First-principles data

wurtzite gallium nitride (P63mc), Mn(Ga)-V(Ga), charge +2, spin 5/2, about Cs symmetry, nucleus: Ga with 4 N at 1.92 to 2.00 Å, 3.17 Å from the atom with the most spin, mean of 2 alike by HSE06 (remark: a state with opposed spins is lower; the ground state is unsure; the isotropic part lacks core polarization) => ⁶⁹Ga isotropic hyperfine coupling 14.3 MHz, b(⁶⁹Ga) (axial hf term, A∥ = a + 2b) 0.74 MHz
β-gallium oxide, point defect Re(Ga), charge +2, spin 1, on the Ga site with 6 O at a mean 2.00 Å, about C1 symmetry, nucleus: Ga with 4 O at 1.81 to 1.92 Å, 3.41 Å from the atom with the most spin by r²SCAN on HSE06 geometries (remark: the isotropic part lacks core polarization; in a test radical the isotropic part was over 25% off the all-electron value) => ⁶⁹Ga isotropic hyperfine coupling 38.9 MHz, b(⁶⁹Ga) (axial hf term, A∥ = a + 2b) 2.26 MHz
zinc-blende gallium phosphide (F-43m), Te(P)-V(Ga), charge +1, spin 3/2, about C3v symmetry, nucleus: Ga with 4 P at 2.35 to 2.37 Å, 2.36 Å from the atom with the most spin, mean of 3 alike by DD-PBE0 on HSE06 geometries (remark: the ground state is unsure; the isotropic part lacks core polarization) => ⁶⁹Ga isotropic hyperfine coupling -12.1 MHz, b(⁶⁹Ga) (axial hf term, A∥ = a + 2b) 1.57 MHz